Calculated properties

According to HSE06, a Ni substitutional on Al (6-fold site) in Y3Ag2Al7 (space group C2/m) (site fraction 1/21) has a substitution energy E_sub of 0.02 eV. According to HSE06, a neutral native O interstitial in AlSeO4F (space group P-1) (28-atom supercell) has a theoretical widest gap in the density of states around EF of 4.945 eV and a theoretical gap between the highest occupied and lowest unoccupied levels of 4.945 eV. At the GAM level, a (10-10)-oriented surface of HfNi3Ge2 (space group P6_3/mmc) (3.5 Å thick) shows a work function φ of 4.32 eV. At the r2SCAN+D3(BJ)-ATM level, a (11-20)-oriented surface of HfZrNb2N4 (space group P3m1) (4.6 Å thick) shows a theoretical band gap of 0.00 eV. According to HISS+SOC, a (001)-oriented surface of CsKO (space group C2/m) (13.5 Å thick) has an electron affinity (EA) of 0.85 eV. According to rev-vdW-DF2, Zn substituting for Ga in Sr5Ga2Bi (space group Fmmm) (1 in 8) (remark: doubtful: the average over energy may be far from the value at the Fermi level itself, and can even change the other way) has a DOS near EF (about ±0.4 eV) of 0.842 states/eV per atom. According to PBEsol, a Cu substitutional on Ni in HfTiNi4 (space group F-43m) (site fraction 1/16) has a DOS near EF (about ±0.4 eV) of 1.078 states/eV per atom. According to HLE17, Cd substituting for Ag in KAgF4 (space group I4/mcm) (1 in 4) has a total magnetization of the cell of 1.008 μ_B and a highest spin moment of any atom of 0.202 μ_B. At the r²SCAN level, a Nb substitutional on Ti in anti-CdI2-type Ti2O (space group P-3m1) (site fraction 1/18) shows a substitution energy E_sub of 1.12 eV. At the rev-vdW-DF2 level, WReO6 (space group Amm2) shows a formation energy from the elements of -1.88 eV/atom. According to PBEsol, FeCo2Ni (space group R3m) has a DOS near EF (about ±0.4 eV) of 1.139 states/eV per atom, a spin polarization ratio near the Fermi energy of -43.48 % and a highest spin moment of any atom of 2.390 μ_B. At the PBEsol level, a (001)-oriented film of WMoIrAg (approximately 10 Å thick, indexed in the ordered unit cell, with Nb on the outermost Mo sites) shows a DOS near EF (about ±0.2 eV) of 0.726 states/eV per atom. According to r²SCAN, the (10-11) surface of Co3Cu2 (space group R-3m) (6.4 Å film) has a specific surface energy of 2.29 J m⁻². According to LDA, the (110) surface of Ti4FeZn (space group P4/mmm) (8.3 Å film) (remark: doubtful: it includes the strain energy of another functional's geometry) has a specific surface energy of 2.45 J m⁻². At the PET-OMat-S (machine-learned potential) level, a (010)-oriented surface of AuCuNi3Sn2 (space group Cm) (3.9 Å thick) shows a specific surface energy of 1.00 J m⁻². At the vdW-DF-cx level, a (10-10)-oriented film of Ag2CrO2 (film thickness ~10 Å) shows a DOS near EF (about ±0.2 eV) of 0.296 states/eV per atom, a spin polarization ratio near the Fermi energy of 71.44 % and a highest spin moment of any atom of 2.592 μ_B. At the HSE06 level, stannite-type Cu2MnGeSe4 shows a highest spin moment of any atom of 4.516 μ_B. According to r²SCAN, a Ge substitutional on Bi in La6Bi2AsTe3 (space group P-1) (site fraction 1/6) has a DOS near EF (about ±0.4 eV) of 0.423 states/eV per atom. According to HSEsol, a (11-20)-oriented film of HgZn2S3 (≈8-Å-thick layer, indices in the ordered crystal's lattice basis) has an ionization potential (IP) of 6.56 eV. At the WC level, an As substitutional on Se (site 2 of 3) in Ba2Se3S (space group P1) (site fraction 1/18) (remark: doubtful: it includes the strain energy of another functional's geometry) shows a substitution energy E_sub of 1.31 eV. According to B3PW91, CdHgTeS (space group Cc) (remark: doubtful: it includes the strain energy of another functional's geometry) has a mixing energy relative to CdHgS2 and CdHgTe2 in the I-42d structure of 20.08 meV/atom. According to PBEsol, a (101)-oriented surface of Sr2BiF2 (space group I4/mmm) (11.6 Å thick) has a work function φ of 1.96 eV. According to PBEsol, a (010)-oriented surface of CdZn4Se4Te (space group Imm2) (6.2 Å thick) has an ionization potential (IP) of 4.98 eV. According to LDA+SOC, Ta3Pd2 (space group I4/mmm) (remark: doubtful: it includes the strain energy of another functional's geometry) has a formation energy from the elements of -0.29 eV/atom. According to LDA, a neutral missing Ag atom in Mg6RhAg (space group I4/mmm) (72-atom cell, μi = μi(pure element)) (remark: doubtful: it includes the strain energy of another functional's geometry) has a formation enthalpy of 0.56 eV. According to HSE12s, a (10-10)-oriented surface of Zr2V3Ir (space group P6_3/mmc) (8.9 Å thick) has a work function φ of 3.46 eV. At the HSE06+D3 level, SnSe5 (space group C2/m) shows an average interlayer spacing of 6.307 Å. According to PBEsol, SnHg3S4 (space group I-42m) (remark: without LO-TO splitting) has an ω_max(Γ) of 266 cm⁻¹. At the PBEsol level, a (111)-oriented film of Hf2Co6B (approximately 9 Å thick, indexed in the ordered unit cell, with Fe on the outermost Co sites) shows a work function φ of 4.94 eV. At the LDA level, a (110)-oriented surface of YScN2 (space group I4_1/amd) (13.3 Å thick) shows an electron affinity (EA) of 2.95 eV. At the r²SCAN level, a S substitutional on N (site 4 of 6) in AlB2N3 (space group Pm) (site fraction 1/36) (remark: doubtful) shows a substitution energy E_sub of 4.72 eV. At the PBEsol+DMFT level, a Ti substitutional on In in PdIn (space group Pm-3m) (site fraction 1/16) shows a long-time d-shell moment in the paramagnet (maximum over sites) of 0.535 μ_B and a largest equal-time local magnetic moment of any d shell of 1.635 μ_B.